According to ωB97X-D3(BJ), the reaction of Hf(CH3O)4 with Si2H6 to form Hf(CH3O)3(SiH3) and SiH3OCH3 in the gas phase has a Hf-O distance (reacting bond in the first reactant) of 1.93 Å, a Hf-O Mayer bond order (reacting bond in the first reactant) of 0.98, a Hirshfeld charge on the Hf in the first reactant of 0.88 e, a Si-Si distance (reacting bond in the second reactant) of 2.33 Å, a Si-Si Mayer bond order (reacting bond in the second reactant) of 0.95 and a Hirshfeld charge on the Si at the reaction site in the second reactant of 0.2 e.
According to a collision-limit estimate on CCSD(T)//PBE0-D3(BJ), the gas-phase reaction MoF5(NHMe) → MoF5 + NHMe (remark: not checked against measurements) has a log10 of an upper bound on the high-pressure rate constant in s⁻¹ (200 °C) of -4.9, a log10 of an upper bound on the high-pressure rate constant in s⁻¹ (300 °C) of -0.6 and a log10 of an upper bound on the high-pressure rate constant in s⁻¹ (400 °C) of 2.4.
At the r2SCAN+rVV10 level, the reaction SiH3(NiPr2) → C6H16NSi* + H* (by C-H scission; SiH3(NiPr2) = (diisopropylamino)silane) at a full inhibitor layer of butanethiol (bound by BuSH → C4H9S* + ½ H2; 6.1 per nm²) on bare Cu(111) (1.48 nm² cell) (remark: not checked against measurements; a surface atom is drawn up, over an unknown barrier; from a constrained structure, not a true saddle) shows a transition-state energy (relative to the separated reactants) of 5.01 eV, an activation barrier (from the adsorbed state) of 5.37 eV and a shift of the transition-state energy by the inhibitor (inhibited less uninhibited surface, each at its best site) of 5.17 eV.
At the r2SCAN with half a core hole level, an O atom (of a hydroxyl; neighbours Zn at 2.03 Å (which has 4 O), In at 2.25 Å (6 O), In at 2.33 Å (6 O); H at 0.971 Å; 0.97 Å from the defect) at interstitial H (charge +1; as a hydroxyl; nearest metals Zn at 2.4 Å, Zn at 2.6 Å, In at 2.7 Å, In at 2.9 Å and Zn at 3.0 Å) in a-In–Ga–Zn–O with cation ratio In:Ga:Zn = 5:1:6 (broadened by 1 eV, energy scale aligned to the experimental peak of ZnO) (remark: not checked against measurements; a learned potential made the glass) shows a peak cross-section of the O K-edge absorption (1st of 2 peaks) of 1.42 Mb and a peak cross-section of the O K-edge absorption (2nd of 2 peaks) of 1.20 Mb.